Relaxed structures from a DFT study of interstitial Pt in Mg3CdTe4 (P-43m)

They can include metastable forms and reference structures, such as a clean host or a free molecule. Learned potentials proposed many of the starting structures, and made any amorphous part.

A periodic cell (Cd12Mg36PtTe48, charge -2), relaxed in r2SCAN+rVV10:
97
Lattice="6.4584 12.9167 6.4584 6.4584 6.4584 -12.9167 -6.4584 12.9167 -6.4584" pbc="T T T"
Mg 3.179 19.352 -16.07
Mg 3.255 25.858 -16.061
Mg 3.098 12.979 -16.026
Te 1.539 17.691 -14.559
Te 4.815 14.572 -14.489
Te 4.808 21.018 -14.507
Te 4.771 27.522 -14.419
Cd 6.457 12.903 -12.883
Mg 3.19 16.189 -12.895
Cd -0.01 19.376 -12.877
Cd 6.466 19.432 -12.845
Mg 3.255 22.649 -12.834
Cd 6.467 25.871 -12.838
Cd 0.217 12.667 -12.657
Te -1.682 17.666 -11.358
Te 4.836 11.24 -11.25
Te 8.113 14.544 -11.248
Te 1.708 14.56 -11.181
Te 4.849 17.732 -11.242
Te 1.656 21.006 -11.239
Te 8.123 21.027 -11.216
Te 4.793 24.277 -11.181
Te 7.964 27.565 -11.135
Mg -3.156 12.98 -9.775
Mg 6.409 9.551 -9.676
Mg -0.011 16.18 -9.7
Mg 0.061 9.531 -9.574
Mg 3.252 12.879 -9.635
Mg 6.52 16.163 -9.612
Mg 9.684 19.32 -9.617
Mg 3.258 19.372 -9.64
Mg 6.444 22.64 -9.65
Mg 0.069 22.654 -9.633
Mg 3.264 26.167 -9.601
Mg 6.007 29.095 -9.605
Te 8.101 11.165 -8.154
Te 4.747 7.947 -8.127
Te -1.594 14.561 -8.069
Te 4.817 14.557 -8.088
Te 1.668 17.718 -8.052
Te 1.7 24.278 -8.074
Te 1.655 11.242 -8.039
Te 8.15 17.698 -7.955
Te 4.847 21.005 -8.036
Te 8.185 24.059 -7.995
Te 5.079 27.2 -7.801
Cd -6.235 13.107 -6.68
Cd 6.349 12.712 -6.586
Mg 3.23 9.567 -6.447
Cd 0.031 12.911 -6.42
Mg -3.155 16.204 -6.437
Mg 3.316 16.173 -6.373
Cd 0.063 19.402 -6.432
Cd 6.49 19.384 -6.367
Mg 9.749 22.436 -6.363
Mg 3.235 22.634 -6.435
Mg -3.362 9.764 -6.337
Cd -0.299 6.719 -6.119
Mg 9.712 16.18 -6.048
Te 7.931 14.342 -4.96
Te 11.55 17.985 -5.044
Te 4.778 11.194 -4.795
Te -1.638 11.312 -4.762
Te -4.723 14.602 -4.823
Te 1.672 14.553 -4.781
Te -1.587 17.789 -4.774
Te 1.673 21.01 -4.765
Te 4.944 17.681 -4.697
Te 8.205 20.856 -4.664
Te 4.881 24.061 -4.685
Te 1.619 8.176 -4.65
Mg 0.083 3.278 -3.323
Mg 3.284 6.421 -3.25
Mg 3.326 12.962 -3.179
Mg 0.013 16.141 -3.187
Pt 9.687 16.118 -3.197
Mg 3.279 19.326 -3.181
Mg -0.023 22.572 -3.156
Mg 0 9.781 -3.099
Mg 6.923 16.202 -3.122
Mg 9.68 18.82 -3.132
Te 1.731 24.226 -1.742
Te 1.662 4.837 -1.615
Te 4.863 8.09 -1.628
Te 1.687 11.361 -1.555
Te 4.95 14.624 -1.65
Te 1.63 17.739 -1.573
Te 4.672 21.1 -1.529
Te 7.775 18.055 -1.253
Mg 9.686 16.191 -0.48
Mg 3.263 9.678 0.025
Mg 3.28 16.125 0.007
Cd 6.492 12.956 0.054
Te 8.212 14.646 1.534
Te 4.85 11.277 1.666
Te 4.673 17.765 1.794
Te 4.878 14.615 4.714

A periodic cell (Cd6Mg18PtTe24, charge -2), relaxed in r2SCAN+rVV10:
49
Lattice="6.4584 -6.4584 6.4584 6.4584 -6.4584 -6.4584 6.4584 12.9167 0" pbc="T T T"
Cd 6.455 -6.435 -6.404
Te 8.018 -4.739 -4.755
Te 11.332 -1.532 -4.78
Te 11.222 4.81 -4.845
Mg 12.911 3.269 -3.272
Mg 9.728 0.107 -3.225
Mg 9.672 6.461 -3.237
Mg 9.65 -6.345 -3.146
Mg 6.438 -3.025 -3.074
Pt 4.16 -2.198 -2.246
Te 14.533 -1.606 -1.654
Te 14.489 4.862 -1.654
Te 11.296 -4.698 -1.623
Te 8.329 -1.567 -1.595
Te 11.292 1.736 -1.619
Te 4.819 1.915 -1.564
Te 8.099 4.85 -1.631
Te 11.277 7.952 -1.625
Cd 5.696 -0.724 -0.735
Cd 12.879 -6.46 -0.108
Mg 16.116 3.237 -0.109
Mg 16.096 -3.232 -0.017
Mg 3.372 -3.046 0.031
Cd 12.907 0.046 -0.025
Cd 6.481 6.507 -0.019
Mg 9.711 -3.208 0.092
Mg 9.553 3.162 0.063
Mg 3.205 3.328 0.125
Cd 12.902 6.433 0.074
Te 11.216 -8.079 1.44
Te 7.906 1.513 1.493
Te 14.492 -4.813 1.625
Te 14.541 1.67 1.619
Te 11.187 4.793 1.617
Te 8.12 8.174 1.585
Te 8.113 -4.848 1.691
Te 11.293 -1.545 1.656
Te 4.837 -1.574 1.918
Mg 9.572 0.096 3.136
Mg 6.529 3.209 3.146
Mg 12.912 -3.148 3.226
Mg 12.803 3.204 3.209
Mg 9.654 6.486 3.189
Mg 6.498 -3.243 3.312
Mg 9.806 -6.388 3.387
Te 8.153 -1.605 4.833
Te 11.204 1.602 4.819
Te 14.337 4.803 4.792
Te 11.269 8.043 4.812

A periodic cell (Cd12Mg36PtTe48, charge -2), relaxed in r2SCAN+rVV10:
97
Lattice="6.4584 12.9167 6.4584 6.4584 6.4584 -12.9167 -6.4584 12.9167 -6.4584" pbc="T T T"
Mg 3.236 12.934 -16.127
Mg 0.009 16.167 -16.129
Te 1.668 17.763 -14.574
Te 4.776 14.596 -14.517
Te 4.818 20.999 -14.529
Te 4.82 27.533 -14.499
Cd 0.003 19.391 -12.963
Mg 3.229 9.709 -12.892
Cd 6.398 12.931 -12.894
Mg 3.173 16.157 -12.872
Cd 6.447 19.384 -12.894
Mg 3.224 22.604 -12.915
Cd -0.013 12.949 -12.85
Te -1.652 17.737 -11.461
Te 8.073 14.558 -11.254
Te 4.828 17.741 -11.276
Te 1.629 21.019 -11.279
Te 8.089 21.023 -11.253
Te 4.832 24.196 -11.291
Te 8.095 27.48 -11.271
Te 4.778 11.308 -11.23
Te 1.57 14.609 -11.208
Mg 3.23 6.483 -9.665
Mg -0.029 9.703 -9.674
Mg 6.481 9.709 -9.718
Mg 3.172 12.943 -9.662
Mg 6.434 16.144 -9.664
Mg 3.288 19.429 -9.69
Mg 6.473 22.645 -9.655
Mg 3.242 25.824 -9.687
Mg 9.671 12.97 -9.602
Mg 9.661 19.373 -9.641
Mg -0.007 16.308 -9.52
Pt -2.275 17.143 -8.696
Te 4.836 8.143 -8.12
Te 1.657 11.236 -8.075
Te 8.075 11.29 -8.061
Te -1.642 14.363 -8.085
Te 4.818 14.54 -8.073
Te 8.057 17.738 -8.056
Te 1.875 17.78 -8.055
Te 11.246 20.995 -8.059
Te 4.84 21.071 -8.072
Te 1.671 24.223 -8.066
Te 8.098 24.24 -8.058
Te 4.838 27.451 -8.119
Cd -0.745 18.634 -7.183
Mg -3.228 9.705 -6.461
Cd 0.013 6.501 -6.427
Mg 3.23 9.652 -6.424
Cd 0.015 12.854 -6.431
Cd 6.449 12.924 -6.442
Cd -6.407 12.954 -6.445
Mg 3.273 16.139 -6.398
Mg 9.691 16.188 -6.411
Mg -3.081 16.295 -6.432
Cd 6.423 19.396 -6.436
Mg 3.119 22.505 -6.371
Te 1.466 20.859 -4.95
Te -4.773 14.61 -4.853
Te 4.797 24.155 -4.859
Te 1.674 8.058 -4.758
Te -1.628 11.243 -4.781
Te 4.817 11.296 -4.821
Te 1.637 14.536 -4.799
Te 8.093 14.562 -4.802
Te 4.824 17.768 -4.765
Te 11.301 17.783 -4.799
Te 8.081 21.023 -4.808
Te -1.616 17.776 -4.56
Mg -3.221 12.941 -3.261
Mg 3.14 19.47 -3.291
Mg 0.059 22.521 -3.293
Mg 0.013 9.656 -3.199
Mg 6.491 9.747 -3.223
Mg 3.229 12.905 -3.206
Mg 0.039 16.136 -3.157
Mg 6.444 16.155 -3.21
Mg 3.219 25.772 -3.228
Mg 3.361 6.486 -3.068
Te 1.433 4.806 -1.628
Te 4.842 8.345 -1.578
Te 1.613 11.302 -1.61
Te 4.823 14.54 -1.614
Te 1.672 17.765 -1.604
Te 8.06 17.766 -1.646
Te 4.806 21.01 -1.632
Te 1.592 24.165 -1.632
Mg 9.668 16.137 -0.057
Cd 6.467 12.906 0.032
Mg 3.228 16.151 0.012
Cd 0.001 19.394 -0.005
Mg 3.205 9.756 0.074
Te 8.099 14.557 1.646
Te 4.799 17.76 1.621
Te 4.826 11.315 1.706
Mg 6.393 16.126 3.219

A periodic cell (Cd6Mg18PtTe24, charge -1, net moment 1 μB), relaxed in r2SCAN+rVV10:
49
Lattice="6.4584 -6.4584 6.4584 6.4584 -6.4584 -6.4584 6.4584 12.9167 0" pbc="T T T"
Te 8.158 1.589 -4.864
Te 11.303 4.763 -4.86
Te 7.977 -4.832 -4.807
Te 11.265 -1.524 -4.813
Pt 10.629 -4.174 -4.163
Mg 9.791 -6.523 -3.316
Mg 12.966 3.197 -3.263
Mg 9.718 6.42 -3.282
Mg 6.54 -3.142 -3.136
Mg 9.593 -0.078 -3.131
Te 4.831 1.626 -1.833
Te 8.138 -8.111 -1.683
Te 1.683 -1.673 -1.676
Te 14.564 -1.677 -1.667
Te 11.322 1.611 -1.693
Te 8.127 4.772 -1.69
Te 11.305 8.048 -1.7
Te 11.269 -4.815 -1.507
Te 7.909 -1.453 -1.468
Cd 6.502 -6.464 -0.062
Mg 16.171 -3.279 -0.052
Mg 9.587 -3.122 -0.08
Cd 12.933 -0.019 -0.053
Mg 9.769 3.215 -0.054
Mg 16.177 3.192 -0.053
Mg 9.718 9.609 -0.051
Cd 12.956 -6.514 0.003
Mg 3.305 3.136 -0.047
Cd 6.518 6.41 -0.047
Cd 5.74 0.732 0.721
Te 11.313 -8.171 1.594
Te 8.124 -4.853 1.583
Te 4.863 -1.832 1.62
Te 11.312 -1.648 1.578
Te 8.291 1.633 1.634
Te 14.579 1.603 1.589
Te 11.34 4.816 1.594
Te 8.127 8.04 1.607
Mg 9.714 -6.512 3.127
Mg 12.96 -3.256 3.117
Mg 6.53 -3.304 3.234
Mg 9.752 -0.065 3.23
Mg 6.508 3.144 3.155
Mg 12.952 3.201 3.186
Mg 9.711 6.4 3.203
Te 8.133 -1.675 4.821
Te 11.344 1.602 4.795
Te 11.307 8.028 4.794
Cd 12.938 6.386 6.416

A periodic cell (Cd12Mg36PtTe48, charge -1, net moment 1 μB), relaxed in r2SCAN+rVV10:
97
Lattice="6.4584 12.9167 6.4584 6.4584 6.4584 -12.9167 -6.4584 12.9167 -6.4584" pbc="T T T"
Te 1.472 21.054 -17.688
Mg 3.211 12.937 -16.111
Mg -0.002 16.185 -16.105
Te 4.81 14.558 -14.51
Te 1.616 17.806 -14.527
Te 4.785 27.518 -14.49
Te 4.785 21.056 -14.38
Mg 3.219 9.724 -12.869
Cd -0.017 12.954 -12.866
Mg 3.209 16.181 -12.918
Cd -0.035 19.439 -12.914
Cd 6.468 19.376 -12.853
Cd 6.426 25.85 -12.888
Cd 6.426 12.923 -12.85
Mg 3.169 22.669 -12.837
Te 1.661 14.569 -11.268
Te -1.641 17.782 -11.268
Te 4.752 11.344 -11.211
Te 8.057 14.594 -11.237
Te 4.796 17.756 -11.248
Te 1.595 21.038 -11.23
Te 8.088 21.045 -11.237
Te 4.791 24.25 -11.22
Te 8.06 27.478 -11.247
Mg 0.021 16.178 -9.716
Mg 3.208 19.4 -9.666
Mg 6.441 22.641 -9.655
Mg 3.211 6.5 -9.643
Mg 6.374 9.749 -9.621
Mg 0.069 9.809 -9.557
Mg 3.093 12.87 -9.551
Mg 9.635 12.976 -9.618
Mg 6.43 16.179 -9.643
Mg 9.671 19.399 -9.648
Mg 3.198 25.875 -9.629
Te -1.662 14.593 -8.232
Te 4.802 14.562 -8.095
Te 1.621 17.766 -8.071
Te 4.808 21.031 -8.074
Te 11.256 21.047 -8.07
Te 8.072 24.223 -8.053
Te 4.81 27.508 -8.055
Te 4.748 8.162 -8.029
Te 8.048 11.327 -8.043
Te 8.068 17.78 -8.047
Te 1.608 24.223 -8.047
Te 1.422 11.492 -7.877
Mg 3.092 9.819 -6.493
Mg -3.19 16.108 -6.452
Mg 3.258 16.191 -6.461
Cd 0.009 19.441 -6.464
Cd 12.874 19.366 -6.459
Mg 3.214 3.262 -6.42
Cd -0.023 6.52 -6.416
Cd 6.405 12.956 -6.415
Mg 9.641 16.178 -6.396
Cd 6.463 19.448 -6.402
Mg 3.225 22.626 -6.431
Cd -0.766 13.695 -5.68
Te 1.658 8.106 -4.792
Te -1.663 11.142 -4.777
Te 4.8 11.28 -4.806
Te 1.782 14.598 -4.778
Te 8.054 14.576 -4.768
Te 4.829 17.784 -4.801
Te 11.249 17.761 -4.776
Te -1.661 17.902 -4.777
Te 1.63 21.046 -4.786
Te 8.081 21.073 -4.76
Te 4.835 24.188 -4.803
Pt -2.345 15.258 -4.106
Mg -3.191 12.912 -3.258
Mg 0.004 16.11 -3.256
Mg -0.003 3.268 -3.187
Mg 3.208 6.448 -3.184
Mg 0.018 9.659 -3.185
Mg 6.425 9.72 -3.195
Mg 3.25 12.911 -3.182
Mg 6.434 16.188 -3.176
Mg 3.207 19.378 -3.198
Mg -0.025 22.619 -3.188
Mg 3.212 25.817 -3.246
Te 1.616 4.838 -1.56
Te 4.782 8.132 -1.61
Te 1.622 11.303 -1.599
Te 4.803 14.586 -1.583
Te 1.584 17.762 -1.614
Te 8.073 17.776 -1.589
Te 4.82 21.027 -1.648
Te 1.624 24.212 -1.612
Mg 3.202 9.71 0.047
Cd 6.436 12.952 0.04
Mg 3.197 16.195 0.026
Mg 3.207 22.574 0.002
Te 4.805 11.304 1.674
Te 8.071 14.58 1.663
Te 4.81 17.767 1.666

A periodic cell (Cd6Mg18PtTe24, charge -1, net moment 1 μB), relaxed in r2SCAN+rVV10:
49
Lattice="6.4584 -6.4584 6.4584 6.4584 -6.4584 -6.4584 6.4584 12.9167 0" pbc="T T T"
Te 8.118 -4.882 -4.862
Te 8.126 1.575 -4.872
Te 11.336 4.782 -4.881
Te 11.155 -1.633 -4.781
Mg 9.739 -6.489 -3.266
Mg 6.49 -3.269 -3.281
Mg 9.741 6.434 -3.338
Mg 9.757 0.098 -3.136
Mg 12.817 3.163 -3.14
Te 8.133 4.789 -1.828
Te 8.137 -8.121 -1.699
Te 11.329 -4.843 -1.685
Te 1.709 -1.658 -1.67
Te 8.118 -1.674 -1.7
Te 4.869 1.617 -1.662
Te 11.315 8.047 -1.679
Te 14.506 -1.596 -1.548
Te 11.095 1.827 -1.475
Cd 6.557 -6.468 -0.066
Cd 12.95 -6.491 -0.059
Mg 9.731 -3.237 -0.062
Cd 6.483 -0.076 -0.059
Cd 12.799 0.133 -0.089
Mg 16.169 3.204 -0.051
Cd 6.528 6.405 -0.125
Mg 16.152 -3.249 -0.025
Mg 3.257 3.19 -0.016
Mg 9.729 9.642 -0.036
Mg 8.932 4.002 0.749
Te 11.315 -8.123 1.587
Te 8.155 -4.826 1.598
Te 4.858 -1.684 1.6
Te 11.31 -1.658 1.579
Te 8.13 1.456 1.617
Te 14.586 1.619 1.581
Te 11.473 4.818 1.617
Te 8.091 8.222 1.67
Pt 7.434 5.488 2.256
Mg 12.938 -3.275 3.127
Mg 6.54 3.17 3.117
Mg 9.745 6.378 3.126
Mg 9.74 -6.474 3.188
Mg 6.482 -3.282 3.201
Mg 9.747 -0.075 3.224
Mg 12.993 3.18 3.221
Te 8.12 -1.7 4.796
Te 11.306 1.616 4.803
Te 11.299 8.044 4.786
Cd 12.949 6.413 6.399

A periodic cell (Cd6Mg18PtTe24, charge +2), relaxed in HSE06 with forces of up to 0.30 eV/Å left:
49
Lattice="6.4584 -6.4584 6.4584 6.4584 -6.4584 -6.4584 6.4584 12.9167 0" pbc="T T T"
Te 7.636 -4.819 -4.858
Te 8.12 1.654 -4.851
Te 11.355 4.827 -4.785
Te 11.266 -1.861 -4.494
Pt 9.665 -3.821 -3.853
Mg 9.73 -6.475 -3.287
Mg 9.71 6.472 -3.26
Mg 9.662 0.048 -3.152
Mg 12.97 3.243 -3.193
Mg 6.271 -3.077 -3.124
Te 11.258 -4.473 -1.885
Te 8.14 -8.038 -1.664
Te 1.722 -1.701 -1.705
Te 4.838 1.632 -1.666
Te 8.177 4.726 -1.688
Te 8.007 -1.544 -1.624
Te 11.335 1.639 -1.645
Te 11.234 8.089 -1.604
Te 14.777 -1.526 -1.519
Cd 6.769 6.623 -0.285
Cd 6.483 -6.434 -0.041
Mg 9.637 -3.097 -0.021
Cd 12.952 0.02 -0.016
Mg 3.299 3.178 -0.042
Mg 9.788 3.214 0.017
Mg 16.125 3.229 -0.034
Mg 16.257 -3.236 0.058
Cd 6.413 0.067 0.052
Mg 9.676 9.654 0.055
Cd 13.16 -6.693 0.162
Te 11.193 -8.006 1.577
Te 8.102 -4.769 1.561
Te 4.827 -1.634 1.624
Te 11.338 -1.633 1.59
Te 8.197 1.597 1.609
Te 14.585 1.63 1.613
Te 11.355 4.837 1.612
Te 8.09 8.042 1.691
Mg 9.639 -6.366 3.197
Mg 6.496 -3.212 3.177
Mg 12.904 -3.235 3.195
Mg 9.778 -0.026 3.195
Mg 12.948 3.205 3.178
Mg 9.812 6.476 3.202
Mg 6.923 3.307 3.299
Te 4.872 -4.758 4.799
Te 8.174 -1.665 4.786
Te 11.309 1.622 4.823
Cd 12.763 6.194 6.156

A periodic cell (Cd6Mg18PtTe24, charge +1, net moment 1 μB), relaxed in HSE06 with forces of up to 0.12 eV/Å left:
49
Lattice="6.4584 -6.4584 6.4584 6.4584 -6.4584 -6.4584 6.4584 12.9167 0" pbc="T T T"
Te 7.835 -4.798 -4.841
Te 11.314 4.825 -4.808
Te 11.32 -1.609 -4.712
Pt 9.975 -3.859 -3.889
Mg 9.785 -6.47 -3.258
Mg 6.361 -3.102 -3.16
Mg 9.667 0.07 -3.194
Mg 12.955 3.24 -3.218
Mg 9.703 6.482 -3.247
Te 8.137 -8.045 -1.677
Te 1.707 -1.68 -1.689
Te 4.859 1.628 -1.673
Te 8.155 4.772 -1.668
Te 4.815 -4.816 -1.626
Te 11.319 -4.683 -1.641
Te 8.079 -1.572 -1.627
Te 14.644 -1.605 -1.616
Te 11.319 1.655 -1.633
Cd 6.592 6.464 -0.105
Mg 9.681 -9.667 -0.022
Cd 13.021 -6.53 -0.01
Cd 6.484 -6.448 -0.033
Mg 16.195 -3.227 0.009
Mg 9.667 -3.142 0.015
Cd 6.456 0.043 0.028
Cd 12.953 0.001 -0.031
Mg 3.341 3.226 -0.04
Mg 9.747 3.227 0.023
Mg 9.691 9.658 0.031
Te 11.259 -8.026 1.578
Te 8.102 -4.798 1.594
Te 14.554 -4.806 1.594
Te 4.855 -1.652 1.617
Te 11.318 -1.603 1.621
Te 8.141 1.633 1.637
Te 14.578 1.634 1.605
Te 11.338 4.837 1.627
Te 8.092 8.064 1.653
Mg 9.682 -6.406 3.192
Mg 6.494 -3.23 3.207
Mg 12.923 -3.22 3.194
Mg 9.735 0.007 3.225
Mg 12.94 3.198 3.2
Mg 6.607 3.263 3.236
Mg 9.745 6.463 3.211
Te 4.846 -4.79 4.81
Te 8.154 -1.663 4.807
Te 11.319 1.618 4.844
Cd 12.823 6.272 6.252

A periodic cell (Cd6Mg18PtTe24), relaxed in HSE06:
49
Lattice="6.4584 -6.4584 6.4584 6.4584 -6.4584 -6.4584 6.4584 12.9167 0" pbc="T T T"
Te 7.962 -4.834 -4.836
Te 11.296 -1.504 -4.843
Te 8.081 1.636 -4.838
Te 11.29 4.811 -4.838
Pt 10.262 -3.796 -3.784
Mg 9.717 -6.408 -3.264
Mg 9.707 6.466 -3.257
Mg 6.436 -3.201 -3.195
Mg 9.662 0.023 -3.203
Mg 12.924 3.23 -3.226
Te 8.121 -8.08 -1.671
Te 1.684 -1.679 -1.677
Te 14.543 -1.671 -1.662
Te 8.14 4.772 -1.684
Te 8.063 -1.6 -1.611
Te 4.831 1.629 -1.646
Te 11.293 1.641 -1.628
Te 11.276 8.081 -1.625
Te 11.298 -4.848 -1.503
Cd 6.579 6.478 -0.115
Mg 9.681 -9.681 -0.013
Cd 13.036 -6.59 0.016
Cd 6.485 -6.473 -0.03
Mg 3.248 -3.244 0.024
Mg 9.659 -3.198 0.008
Mg 16.14 -3.237 -0.008
Cd 6.436 0.034 0.045
Cd 12.932 -0.023 -0.033
Mg 9.71 3.217 0.023
Mg 3.281 3.177 0.057
Te 11.273 -8.089 1.624
Te 8.08 -4.825 1.627
Te 4.827 -1.645 1.649
Te 11.284 -1.616 1.626
Te 14.555 1.62 1.607
Te 11.302 4.833 1.63
Te 8.095 8.08 1.64
Te 8.112 1.641 1.655
Mg 9.697 -6.435 3.206
Mg 6.455 -3.246 3.23
Mg 12.892 -3.238 3.202
Mg 9.699 -0.002 3.232
Mg 6.409 3.199 3.204
Mg 12.92 3.21 3.201
Mg 9.681 6.433 3.228
Te 8.159 -1.706 4.808
Te 11.294 1.633 4.824
Te 11.271 8.081 4.819
Cd 12.894 6.351 6.341

A periodic cell (Cd6Mg18PtTe24, charge -1, net moment 1 μB), relaxed in HSE06 with forces of up to 0.10 eV/Å left:
49
Lattice="6.4584 -6.4584 6.4584 6.4584 -6.4584 -6.4584 6.4584 12.9167 0" pbc="T T T"
Cd 12.896 6.38 -6.369
Te 8.081 -4.859 -4.789
Te 11.289 -1.628 -4.845
Te 8.082 1.6 -4.837
Te 11.206 4.773 -4.782
Mg 9.601 6.538 -3.305
Mg 6.451 -3.3 -3.153
Mg 9.683 -0.032 -3.233
Mg 12.839 3.167 -3.217
Mg 9.619 -6.52 -3.12
Pt 11.956 -7.421 -2.277
Te 8.109 4.831 -1.66
Te 11.242 -4.699 -1.64
Te 8.115 -1.669 -1.627
Te 14.514 -1.654 -1.611
Te 11.258 1.562 -1.603
Te 4.81 1.674 -1.644
Te 14.372 4.801 -1.621
Te 11.234 8.045 -1.589
Te 8.055 11.249 -1.591
Mg 10.46 -8.911 -0.769
Cd 6.472 0.018 -0.076
Mg 16.133 -3.256 -0.029
Mg 3.209 3.203 0.045
Mg 9.69 3.222 -0.02
Cd 6.458 6.451 -0.034
Mg 9.657 9.661 0.025
Cd 12.834 -6.541 0.132
Mg 9.676 -3.209 0.085
Cd 13.04 0.097 0.098
Cd 12.857 6.448 0.075
Te 14.728 1.801 1.485
Te 4.837 -1.596 1.55
Te 11.334 -1.597 1.624
Te 8.084 1.634 1.618
Te 8.058 -4.823 1.67
Te 11.258 4.765 1.673
Te 8.07 8.063 1.661
Te 11.228 -8.144 1.83
Mg 13.019 3.156 3.148
Mg 12.925 -3.222 3.214
Mg 9.734 0.029 3.203
Mg 6.456 3.242 3.213
Mg 9.651 6.393 3.242
Mg 9.626 -6.451 3.302
Mg 6.386 -3.288 3.321
Te 8.22 -1.641 4.791
Te 11.323 1.66 4.797
Te 11.274 7.922 4.848

A periodic cell (Cd6Mg18PtTe24, charge -2), relaxed in HSE06:
49
Lattice="6.4584 -6.4584 6.4584 6.4584 -6.4584 -6.4584 6.4584 12.9167 0" pbc="T T T"
Te 7.83 -5.113 -5.096
Te 11.213 4.698 -4.913
Te 8.214 1.51 -4.643
Mg 9.814 6.5 -3.297
Mg 9.691 -5.965 -3.188
Mg 6.885 -3.308 -3.203
Mg 12.433 -3.274 -3.199
Pt 9.687 -3.221 -3.209
Mg 9.791 -0.385 -3.177
Mg 12.934 3.247 -3.227
Te 8.188 4.815 -1.77
Te 8.151 -8.005 -1.698
Te 4.931 -4.778 -1.663
Te 14.441 -1.733 -1.708
Te 11.294 1.575 -1.662
Te 4.747 1.725 -1.56
Te 7.93 -1.448 -1.397
Te 11.583 -5.141 -1.309
Mg 9.746 -3.292 -0.381
Cd 6.66 6.667 -0.277
Mg 9.746 -9.621 -0.053
Cd 6.501 -6.454 -0.01
Mg 16.012 -3.353 -0.042
Mg 3.375 -3.113 -0.021
Cd 12.929 -0.055 -0.017
Mg 9.646 3.153 -0.03
Cd 6.312 0.185 0.198
Cd 13.191 -6.771 0.259
Mg 3.278 3.169 0.479
Te 5.096 5.073 1.385
Te 14.61 1.615 1.546
Te 8.158 8.211 1.546
Te 8.168 -4.781 1.557
Te 11.249 -1.713 1.551
Te 11.25 4.826 1.558
Te 11.362 -8.262 1.79
Te 4.756 -1.522 1.805
Te 8.038 1.746 1.778
Mg 12.925 3.212 3.085
Mg 9.767 -6.413 3.185
Mg 12.889 -3.281 3.206
Mg 6.519 -3.205 3.204
Mg 9.637 -0.092 3.184
Mg 9.559 6.397 3.151
Te 11.244 1.677 4.673
Te 14.601 4.754 4.677
Te 11.19 8.081 4.666
Te 8.257 -1.817 4.902
Cd 12.707 6.231 6.16

A periodic cell (Cd6Mg18PtTe24, charge +4), relaxed in HSE06:
49
Lattice="6.4584 -6.4584 6.4584 6.4584 -6.4584 -6.4584 6.4584 12.9167 0" pbc="T T T"
Te 8.159 1.583 -4.756
Te 11.277 4.841 -4.705
Te 7.928 -4.394 -4.492
Te 11.476 -2.032 -4.527
Mg 5.643 -3.193 -3.275
Mg 9.627 -6.401 -3.205
Mg 9.746 -0.064 -3.2
Mg 12.918 3.225 -3.202
Mg 9.538 6.413 -3.226
Pt 9.688 -3.166 -3.035
Te 11.542 -4.579 -1.946
Te 7.797 -1.855 -1.902
Te 8.038 -8.006 -1.682
Te 11.342 1.54 -1.681
Te 11.335 -11.145 -1.614
Te 4.748 1.616 -1.644
Te 8.052 4.681 -1.621
Te 8.091 11.273 -1.636
Te 14.809 -1.557 -1.513
Te 11.031 8.002 -1.516
Cd 6.869 6.791 -0.326
Mg 9.854 3.231 -0.093
Mg 15.987 3.222 -0.091
Mg 9.691 -3.234 -0.044
Cd 12.968 -0.024 -0.02
Mg 3.225 3.24 -0.027
Cd 12.87 6.467 -0.017
Mg 16.245 -3.265 0.108
Mg 9.593 9.712 0.101
Cd 13.206 -6.78 0.329
Cd 6.168 0.326 0.328
Te 10.97 -7.883 1.464
Te 8.014 -4.718 1.526
Te 11.36 -1.743 1.528
Te 8.408 1.427 1.464
Te 14.529 1.63 1.619
Te 11.304 4.823 1.625
Te 4.752 -1.586 1.695
Te 8.106 8.071 1.753
Mg 9.473 -6.325 3.217
Mg 12.879 -3.303 3.213
Mg 6.49 -3.157 3.205
Mg 9.902 -0.132 3.215
Mg 7.273 3.193 3.178
Mg 12.915 3.222 3.189
Mg 9.84 6.502 3.241
Te 8.154 -1.605 4.806
Te 11.29 1.631 4.833
Cd 12.513 6.109 6.126

A periodic cell (Cd6Mg18PtTe24, charge +3, net moment 1 μB), relaxed in HSE06:
49
Lattice="6.4584 -6.4584 6.4584 6.4584 -6.4584 -6.4584 6.4584 12.9167 0" pbc="T T T"
Te 7.69 -4.966 -5.002
Te 8.099 1.679 -4.83
Te 11.304 4.796 -4.792
Te 11.134 -1.901 -4.454
Pt 9.281 -3.534 -3.604
Mg 9.641 -6.417 -3.329
Mg 9.724 6.472 -3.254
Mg 6.281 -3.198 -3.192
Mg 9.748 0.228 -3.157
Mg 6.46 3.242 -3.201
Mg 13.001 3.297 -3.217
Te 11.131 -4.38 -1.967
Te 8.21 -1.684 -1.771
Te 8.175 -8.023 -1.66
Te 1.708 -1.7 -1.69
Te 8.192 4.746 -1.655
Te 14.733 -1.583 -1.605
Te 4.842 1.62 -1.641
Te 11.426 1.693 -1.612
Te 11.258 8.081 -1.593
Cd 6.872 6.779 -0.385
Cd 6.503 -6.448 -0.046
Mg 3.246 -3.233 0.045
Mg 16.213 -3.235 0.032
Cd 13.017 -0.001 -0.035
Mg 3.202 3.12 -0.007
Mg 16.129 3.218 -0.032
Mg 9.839 3.252 0.013
Mg 9.701 -3.12 0.148
Cd 6.361 0.086 0.097
Cd 13.293 -6.848 0.335
Te 8.259 1.536 1.54
Te 11.203 -8.053 1.619
Te 8.099 -4.79 1.599
Te 11.405 -1.604 1.633
Te 14.605 1.618 1.615
Te 11.376 4.856 1.622
Te 4.839 -1.618 1.653
Te 8.114 8.094 1.677
Mg 9.642 -6.393 3.223
Mg 6.495 -3.226 3.21
Mg 9.814 -0.033 3.224
Mg 6.903 3.247 3.19
Mg 12.967 3.207 3.155
Mg 9.781 6.473 3.168
Te 4.824 -4.764 4.768
Te 8.19 -1.671 4.788
Te 11.301 1.662 4.807
Cd 12.59 6.091 6.052
